DFT results

reaction SiFCH3(a) → SiCH3(a) + F(a) on RhSi(011) in the MnP structure with Si termination (axes b < a < c)
functional: harmonic transition-state theory on optB88-vdW//rev-vdW-DF2
remark: the same calculation in rev-vdW-DF2 missed its lab check on barriers
log10(k1/s⁻¹), forward step, T = 200 °C: 8.6
log10(k1/s⁻¹), forward step, T = 300 °C: 9.3
log10(k1/s⁻¹), forward step, T = 400 °C: 9.8
log10 of the backward rate constant in site⁻¹ s⁻¹ at 300 °C and unit coverages: 9.0

reaction chd* → cyclo[CH2CHCHCHCHCH]* + H* on Ru(0001) precovered with 9.8 O per nm², 1.02 nm² cell, chd: 1,3-cyclohexadiene
functional: harmonic transition-state theory on RPBE//rev-vdW-DF2
remark: the layer rearranges into a higher form than its reference, and a lower one may exist; the reactant is unbound in this method, so this means little
log10(k1/s⁻¹), forward step, T = 200 °C: 8.5
log10(k1/s⁻¹), forward step, T = 300 °C: 9.4
log10(k1/s⁻¹), forward step, T = 400 °C: 10.0

*MoBr2 → *MoBr + *Br on Mo(110) predosed with boron to 23.2 atoms nm⁻², 1.12 nm² surface supercell
functional: harmonic transition-state theory on RPBE//rev-vdW-DF2
remark: no saddle, as the path falls straight to the products
log10(k1/s⁻¹), forward step, T = 200 °C: 13.0
log10(k1/s⁻¹), forward step, T = 300 °C: 13.1
log10(k1/s⁻¹), forward step, T = 400 °C: 13.1
log10 of the backward rate constant in site⁻¹ s⁻¹ at 300 °C and unit coverages: 8.6

reaction AlH(CH3)2* → Al(CH3)2* + H* on Al-terminated θ-CuAl2(001) precovered with 2.2 acac per nm², 1.83 nm² cell, acac: acetylacetonate
functional: harmonic transition-state theory on RPBE//rev-vdW-DF2
remark: the surface itself rearranges; the layer rearranges into a lower form than its reference; the layer has a lower arrangement that the search missed; counts from the reactant's rearranged layer
log10(k1/s⁻¹), forward step, T = 200 °C: 8.0
log10(k1/s⁻¹), forward step, T = 300 °C: 8.9
log10(k1/s⁻¹), forward step, T = 400 °C: 9.6

elementary step CH3CHCH2* + * → CH3CHCH* + H* on tetragonal WSi2(112) with Si termination
functional: harmonic transition-state theory on optB88-vdW//rev-vdW-DF2
remark: the same calculation in rev-vdW-DF2 missed its lab check on barriers
log10(k1/s⁻¹), forward step, T = 200 °C: 2.0
log10(k1/s⁻¹), forward step, T = 300 °C: 3.9
log10(k1/s⁻¹), forward step, T = 400 °C: 5.2
log10 of the backward rate constant in site⁻¹ s⁻¹ at 300 °C and unit coverages: 1.3
log₁₀ of the surface reaction probability per collision from the gas phase at 300 °C: -2.9

dissociation of adsorbed Mo(NH)Cl into adsorbed MoNCl and H on Mo/N-terminated β-Mo2N(001)
functional: harmonic transition-state theory on rev-vdW-DF2
remark: this method missed its lab check on barriers
log10(k1/s⁻¹), forward step, T = 200 °C: 2.9
log10(k1/s⁻¹), forward step, T = 300 °C: 4.7
log10(k1/s⁻¹), forward step, T = 400 °C: 5.9
log10 of the backward rate constant in site⁻¹ s⁻¹ at 300 °C and unit coverages: 3.8

cyclo[C(CHCH3)CHCHCHCH]_ad + O_ad → cyclo[C(CHCH2)CHCHCHCH]_ad + OH_ad on the (111) surface of Ir
functional: harmonic transition-state theory on optB88-vdW//rev-vdW-DF2
remark: the same calculation in rev-vdW-DF2 missed its lab check on barriers; a lower path, on which other bonds change too, may exist
log10 of the forward reaction rate per site in s⁻¹ at unit coverages and 200 °C: -2.4
log10 of the forward reaction rate per site in s⁻¹ at unit coverages and 300 °C: 0.4
log10 of the forward reaction rate per site in s⁻¹ at unit coverages and 400 °C: 2.3
log10 of the backward rate constant in site⁻¹ s⁻¹ at 300 °C and unit coverages: 2.4

surface step N2H4* + Cl* → NH2NH* + HCl* on the Hf/N-terminated (100) face of HfN
functional: harmonic transition-state theory on r2SCAN+rVV10//rev-vdW-DF2
remark: the same calculation in rev-vdW-DF2 missed its lab check on barriers; the program warned about an electronic state; freeing the products takes more than this barrier; probably too high; only an estimate, as no saddle converged; a reactant or product has no intact minimum
log10 of the forward reaction rate per site in s⁻¹ at unit coverages and 200 °C: -3.6
log10 of the forward reaction rate per site in s⁻¹ at unit coverages and 300 °C: -0.4
log10 of the forward reaction rate per site in s⁻¹ at unit coverages and 400 °C: 1.9